r2SCAN run on Ag at the Σ7 symmetric tilt GB with (321) boundary plane and [-111] rotation axis in fcc Cu, area per solute atom of 0.96 nm² (remark: this method missed its lab check) finished: E_seg at the most favorable segregation site, relative to a substitutional site in bulk Cu (negative if bound) = -0.56 eV
r2SCAN run on Sn at the coincidence interface of Cu(111) with N-terminated WC-type TaN(0001), substituting for Cu 0.8 Å from the interface plane, one solute atom per 0.66 nm², matched at 4:3 surface cells, rotated by 30°, TaN strained by -0.6% and -0.6% (remark: not checked against measurements; an idealized interface, with no sites tried inside the TaN) finished: segregation energy relative to a substitutional site in bulk Cu (negative = favorable segregation) = 0.51 eV